Computed values

In the lab, Li2SiO3 (Cmc21) shows a static permittivity of 6.7 (1 kHz to 10 MHz). Within GGA-PBEsol, monoclinic dilithium metasilicate (Li₂SiO₃) [Cc] is found to have a low-frequency dielectric constant of 6.1.
monoclinic Sc₂Al₂GeO₈ [C2/m] was studied in r²SCAN, where its low-frequency dielectric constant equals 12.8.
Within r²SCAN, Cs2Na2Mg4SbAs3 [I4mm] is found to have a low-frequency dielectric constant of 12.1.
tetragonal Li₄ZrS₄ [I4̄2m] was studied in r²SCAN, where its low-frequency dielectric constant equals 6.8.